Calculated properties

We ran r2SCAN+rVV10 on Rb2Ce2MgS6 [C2/m] and found that its mean Bader charge (Rb) is 0.82 e, its mean Bader charge (Ce) is 1.97 e, its mean Bader charge (Mg) is 1.71 e and its mean Bader charge (S) is -1.22 e.